DFT results

bare Cu(111), surface Cu atom (bonded to 9 Cu, and to C of the adsorbate; 0.1 Å above the adsorbate-free surface's top heavy atom; one of 3 alike) beside the adsorbed product of the step Me* → CH2* + H* (earlier: Me is adsorbed alone), coverage 1.14 per nm² by r2SCAN+rVV10 (remark: the product may have lower forms) → min. Cu-Cu bond distance 2.49 Å, longest Cu–Cu bond 2.62 Å, bond length between surface Cu and adsorbate C 2.01 Å